Computed values

Compound	Space group	Theory	Average volume per atom [A^3/atom]
HfPtPd2	I4/mmm	optB86b-vdW	16.0